[HSE03] orthorhombic HfAu4Ga in No. 65: near-Fermi-level density of states (DOS, window half-width ≈ 0.2 eV) = 0.197 states/eV per atom
[r2SCAN+SOC] tetragonal La2AsO2 in No. 139, with the lattice vectors of Y2AsO2: near-Fermi-level density of states (DOS, window half-width ≈ 0.2 eV) = 0.237 states/eV per atom
[PBEsol] cubic PtRhCu2 in No. 225: near-Fermi-level density of states (DOS, window half-width ≈ 0.2 eV) = 1.566 states/eV per atom, mean Fermi speed = 2.277 10⁵ m/s, spin polarisation near the Fermi level = -24.78 %, C11 = 214.8 GPa, C12 = 223.3 GPa, C44 = 124.4 GPa
[TPSS] tetragonal Mo3Ru in No. 123, with the lattice vectors of Ta3Ru: near-Fermi-level density of states (DOS, window half-width ≈ 0.2 eV) = 1.317 states/eV per atom, mean Fermi speed = 3.025 10⁵ m/s